Computed values

[rSCAN] HfNbC2 (R-3m), +3% biaxial strain in the (11-20) plane: mean Fermi velocity ⟨v_F⟩ = 6.256 10⁵ m/s
[vdW-DF-C09] InTi (Pmma): mean Fermi velocity ⟨v_F⟩ = 2.278 10⁵ m/s
[DFT (r2SCAN)] ordered W0.5Mo0.5 (Fd-3m) (remark: doubtful): mean Fermi velocity ⟨v_F⟩ = 4.961 10⁵ m/s
[DFT-PBEsol] α-IrV (Cmmm), uniaxial strain ∥ [100]: -1%: mean Fermi velocity ⟨v_F⟩ = 2.762 10⁵ m/s, E_strained − E_unstrained = 1.099 meV/atom, uniaxial stress (tension positive) = -2.881 GPa
[DFT (r2SCAN)] α-NiS (P63/mmc) (remark: doubtful): mean Fermi velocity ⟨v_F⟩ = 3.399 10⁵ m/s
[MVS] InGaTe2 (P4/mmm), at 6 GPa (remark: doubtful): mean Fermi velocity ⟨v_F⟩ = 7.933 10⁵ m/s
[DFT (r2SCAN)] RuPtGa2 (Fm-3m) (remark: doubtful): mean Fermi velocity ⟨v_F⟩ = 4.650 10⁵ m/s
[DFT-PBEsol] RhMnHf2 (P4/mmm) (remark: doubtful): mean Fermi velocity ⟨v_F⟩ = 3.078 10⁵ m/s
[vdW-DF] CuPtAl2 (Cmmm) (remark: doubtful): mean Fermi velocity ⟨v_F⟩ = 10.74 10⁵ m/s
[hybrid DFT (HSE06)] CuAg3 (Pm-3m) (remark: doubtful): mean Fermi velocity ⟨v_F⟩ = 11.29 10⁵ m/s
[DFT (LDA)] GaWTaTi (F-43m) (remark: doubtful): mean Fermi velocity ⟨v_F⟩ = 2.232 10⁵ m/s
[vdW-DF-cx] IrTaGe (P-6m2) (remark: doubtful): mean Fermi velocity ⟨v_F⟩ = 4.665 10⁵ m/s
[LDA+SOC] Au2YBa (P4/mmm): mean Fermi velocity ⟨v_F⟩ = 4.405 10⁵ m/s
[TM] MgAu2Ga (P4/mmm) (remark: doubtful): mean Fermi velocity ⟨v_F⟩ = 11.61 10⁵ m/s
[DFT (LDA)] AuTi3 (I4/mmm), keeping the Ti3Cu lattice (remark: doubtful): mean Fermi velocity ⟨v_F⟩ = 1.905 10⁵ m/s
[hybrid DFT (HSE06)] InPd2Au (I4/mmm) (remark: doubtful): mean Fermi velocity ⟨v_F⟩ = 12.07 10⁵ m/s
[DFT (LDA)] SnAgPd2 (P4/mmm) (remark: doubtful): mean Fermi velocity ⟨v_F⟩ = 7.125 10⁵ m/s
[hybrid DFT (HSE06)] ZrS (P4/nmm) (remark: doubtful): mean Fermi velocity ⟨v_F⟩ = 5.070 10⁵ m/s
[DFT (LDA)] PdNb3 (Cmmm): mean Fermi velocity ⟨v_F⟩ = 4.658 10⁵ m/s, structural energy difference relative to the Pm-3n form = -7.63 meV/atom
[DFT (r2SCAN)] Ba2AuCu (Fm-3m) (remark: doubtful): mean Fermi velocity ⟨v_F⟩ = 4.719 10⁵ m/s
[BEEF-vdW] PtGe2 (Fm-3m), keeping the PtSn2 lattice (remark: doubtful): mean Fermi velocity ⟨v_F⟩ = 6.904 10⁵ m/s
[WC+SOC] LuMg2Sr (P4/mmm) (remark: doubtful): mean Fermi velocity ⟨v_F⟩ = 2.762 10⁵ m/s
[OFR2] CuSe (Pmmn) (remark: doubtful): mean Fermi velocity ⟨v_F⟩ = 4.910 10⁵ m/s
[DFT-PBEsol] GaCdPt2 (P4/mmm) (remark: doubtful): mean Fermi velocity ⟨v_F⟩ = 8.480 10⁵ m/s